Calculations on PbY2C (P63/mmc) with MS0 yield a density of states within about 0.2 eV of the Fermi level of 0.351 states/eV per atom.